Computed values

hawleyite (CdS), point defect Sb_S
functional: DD-RSH-CAM
remark: this method missed its lab check on levels
ZPL energy for electron capture by the 0 charge state: 1.02 eV
Franck–Condon shift for electron capture at charge 0: 0.49 eV
average vibrational quantum for electron capture by a centre of charge 0: 23 meV
lower bound on the electron–phonon coupling strength (Huang–Rhys S) for electron capture at defect charge 0: 21.9
classical barrier for nonradiative electron capture in the 0 charge state: 0.14 eV
luminescence band maximum for radiative capture of an electron by the defect with charge 0: 0.53 eV

2H-MoTe2 (P6_3/mmc, No. 194), point defect H_Te
functional: HSE06
remark: this method missed its lab check on levels
zero-phonon line for hole capture in charge state -1: 0.71 eV
Franck-Condon shift dFC for capture of a hole by a center of charge -1: 0.12 eV
mean phonon energy Eph for capture of a hole by the -1 charge state: 25 meV
lower-bound Huang-Rhys factor for capture of a hole by the defect with charge -1: 4.9
classical NMP hole-capture barrier (initial charge state -1): 0.71 eV
vertical emission energy for radiative hole capture by the -1 state: 0.59 eV